formula & symmetry & functional & result & measured \\
\hline
TlSe-type InTe$_2$Tl & - & DFT (r2SCAN) & ρ 6.99 g/cc; E$_{hull}$ (compound itself excluded from the hull) -75 meV per atom; cohesive energy E$_c$ 2.75 eV per atom & - \\
Ge$_4$In$_3$Sr$_4$ & C2/m, #12 & DFT (r2SCAN) & magnetization M 0.00 μB/atom & - \\
β-HTa$_2$ & C222, #21 & DFT (r2SCAN) & lowest principal value of ρ$_e$-ph at 300 K from the r2SCAN functional 11.04 uOhm cm & - \\
In$_2$Ir$_3$Zn & P-3m1, #164 & DFT-PBEsol & magnetization M 0.00 μB/atom & - \\
BeO$_6$Pb$_2$Te & Fm-3m, #225 & hybrid DFT (HSE06) & calculated band gap 2.59 eV & - \\
Li$_2$NaNbS$_4$ & I-42m, #121 & DFT (r2SCAN) & ρ 2.29 g/cc; cohesive energy E$_c$ 4.13 eV per atom & - \\
AsI$_5$La$_2$Li$_2$ & Cmmm, #65 & r2SCAN+rVV10 & energy separation between the highest and second-highest valence bands at the VBM k-point 0.10 eV; minimum CB to CB+1 separation ΔE$_{min}$ around the CBM 1.46 eV; minimum energy spacing between the highest and second-highest valence bands near the band edge 0.00 eV; magnitude of the exchange splitting of the conduction band edge 0.00 eV; absolute VBM offset between spin channels 0.00 eV & - \\
CaN$_6$ & Fddd, #70 & DFT (r2SCAN) & ρ 2.24 g/cc; E$_{hull}$ (compound itself excluded from the hull) 86 meV per atom; cohesive energy E$_c$ 4.60 eV per atom & density 2.2 g/cm³ \\